Simulation summary

Task: estimate the DFT (r2SCAN) result for tetragonal MgIn5Sn in P4/mmm.
Answer: volume-normalised absorption cross-section of a small spherical particle in water over 400–700 nm 5.5 μm²/μm³ and volume-normalised absorption cross-section of a small spherical particle in water over 700–1350 nm 1.6 μm²/μm³

Q: What does DFT (r2SCAN) give for tetragonal LaAu5Ga2Sn in P4/mmm?
A: The volume-normalised absorption cross-section of a small spherical particle in water over 400–700 nm is 15 μm²/μm³ and the volume-normalised absorption cross-section of a small spherical particle in water over 700–1350 nm is 5.3 μm²/μm³.

Q: What does DFT (r2SCAN) give for Fe2NiAl4 in I4/mmm?
A: The volume-normalised absorption cross-section of a small spherical particle in water over 400–700 nm is 18 μm²/μm³ and the volume-normalised absorption cross-section of a small spherical particle in water over 700–1350 nm is 3.4 μm²/μm³.

Q: What does DFT (r2SCAN) give for IrPd in Pmmn?
A: The volume-normalised absorption cross-section of a small spherical particle in water over 400–700 nm is 7.6 μm²/μm³ and the volume-normalised absorption cross-section of a small spherical particle in water over 700–1350 nm is 1.5 μm²/μm³.

Q: What does DFT (r2SCAN) give for orthorhombic Sr3AgAu2 in Cmmm?
A: The volume-normalised absorption cross-section of a small spherical particle in water over 400–700 nm is 35 μm²/μm³ and the volume-normalised absorption cross-section of a small spherical particle in water over 700–1350 nm is 13 μm²/μm³.

Task: estimate the DFT (r2SCAN) result for Mg3Pt12Bi in P4/mmm.
Answer: volume-normalised absorption cross-section of a small spherical particle in water over 400–700 nm 11 μm²/μm³ and volume-normalised absorption cross-section of a small spherical particle in water over 700–1350 nm 3.5 μm²/μm³

Task: estimate the DFT (r2SCAN) result for Zn6As5 in R-3c.
Answer: volume-normalised absorption cross-section of a small spherical particle in water over 400–700 nm 5.0 μm²/μm³ and volume-normalised absorption cross-section of a small spherical particle in water over 700–1350 nm 5.5 μm²/μm³

Task: estimate the DFT (r2SCAN) result for hexagonal Th5Pb4 in P63/mcm.
Answer: volume-normalised absorption cross-section of a small spherical particle in water over 400–700 nm 14 μm²/μm³ and volume-normalised absorption cross-section of a small spherical particle in water over 700–1350 nm 4.3 μm²/μm³

Task: estimate the DFT (r2SCAN) result for tetragonal La2Cu3Zn4Ga in P-4m2.
Answer: volume-normalised absorption cross-section of a small spherical particle in water over 400–700 nm 23 μm²/μm³ and volume-normalised absorption cross-section of a small spherical particle in water over 700–1350 nm 4.2 μm²/μm³

Task: estimate the DFT (r2SCAN) result for orthorhombic Sc2Ni3B6 in Cmmm.
Answer: volume-normalised absorption cross-section of a small spherical particle in water over 400–700 nm 18 μm²/μm³ and volume-normalised absorption cross-section of a small spherical particle in water over 700–1350 nm 4.6 μm²/μm³

Q: What does DFT (r2SCAN) give for monoclinic Ca3Mg7Au4 in C2/m?
A: The volume-normalised absorption cross-section of a small spherical particle in water over 400–700 nm is 24 μm²/μm³ and the volume-normalised absorption cross-section of a small spherical particle in water over 700–1350 nm is 2.9 μm²/μm³.

Q: What does DFT (r2SCAN) give for tetragonal Ta4MnNi in I422?
A: The volume-normalised absorption cross-section of a small spherical particle in water over 400–700 nm is 12 μm²/μm³ and the volume-normalised absorption cross-section of a small spherical particle in water over 700–1350 nm is 3.8 μm²/μm³.

Task: estimate the DFT (r2SCAN) result for rhombohedral Sc4RhPt2 in R-3m.
Answer: volume-normalised absorption cross-section of a small spherical particle in water over 400–700 nm 22 μm²/μm³ and volume-normalised absorption cross-section of a small spherical particle in water over 700–1350 nm 5.2 μm²/μm³

Task: estimate the DFT (r2SCAN) result for orthorhombic Ag2Au8Al3 in Cmmm.
Answer: volume-normalised absorption cross-section of a small spherical particle in water over 400–700 nm 20 μm²/μm³ and volume-normalised absorption cross-section of a small spherical particle in water over 700–1350 nm 2.7 μm²/μm³

Q: What does DFT (r2SCAN) give for monoclinic Hf6C2ON3 in C2/m?
A: The volume-normalised absorption cross-section of a small spherical particle in water over 400–700 nm is 46 μm²/μm³ and the volume-normalised absorption cross-section of a small spherical particle in water over 700–1350 nm is 2.7 μm²/μm³.

Q: What does DFT (r2SCAN) give for La3Ni2Sn2 in Immm?
A: The volume-normalised absorption cross-section of a small spherical particle in water over 400–700 nm is 19 μm²/μm³ and the volume-normalised absorption cross-section of a small spherical particle in water over 700–1350 nm is 6.4 μm²/μm³.

Q: What does DFT (r2SCAN) give for Ca2LaIr2 in Immm?
A: The volume-normalised absorption cross-section of a small spherical particle in water over 400–700 nm is 15 μm²/μm³ and the volume-normalised absorption cross-section of a small spherical particle in water over 700–1350 nm is 5.5 μm²/μm³.

Task: estimate the DFT (r2SCAN) result for monoclinic Ca5Sn4 in C2/m.
Answer: volume-normalised absorption cross-section of a small spherical particle in water over 400–700 nm 13 μm²/μm³ and volume-normalised absorption cross-section of a small spherical particle in water over 700–1350 nm 3.7 μm²/μm³

Q: What does DFT (r2SCAN) give for C15 LaIr2?
A: The volume-normalised absorption cross-section of a small spherical particle in water over 400–700 nm is 13 μm²/μm³ and the volume-normalised absorption cross-section of a small spherical particle in water over 700–1350 nm is 2.5 μm²/μm³.

Q: What does r2SCAN+rVV10 give for cubic Fr2TlCuBr6 in Fm-3m?
A: The volume-normalised absorption cross-section of a small spherical particle in water over 400–700 nm is 10 μm²/μm³ and the volume-normalised absorption cross-section of a small spherical particle in water over 700–1350 nm is 22 μm²/μm³.

Task: estimate the DFT (r2SCAN) result for tetragonal NdNi2Ge2 in I4/mmm.
Answer: volume-normalised absorption cross-section of a small spherical particle in water over 400–700 nm 18 μm²/μm³ and volume-normalised absorption cross-section of a small spherical particle in water over 700–1350 nm 9.8 μm²/μm³

Q: What does DFT (r2SCAN) give for SrY2Rh9 in R-3m?
A: The volume-normalised absorption cross-section of a small spherical particle in water over 400–700 nm is 13 μm²/μm³ and the volume-normalised absorption cross-section of a small spherical particle in water over 700–1350 nm is 3.3 μm²/μm³.

Task: estimate the DFT (r2SCAN) result for monoclinic La2Mg3Ga2 in C2/m.
Answer: volume-normalised absorption cross-section of a small spherical particle in water over 400–700 nm 17 μm²/μm³ and volume-normalised absorption cross-section of a small spherical particle in water over 700–1350 nm 4.6 μm²/μm³

Task: estimate the DFT (r2SCAN) result for monoclinic Pt2Zn in C2/m.
Answer: volume-normalised absorption cross-section of a small spherical particle in water over 400–700 nm 13 μm²/μm³ and volume-normalised absorption cross-section of a small spherical particle in water over 700–1350 nm 4.6 μm²/μm³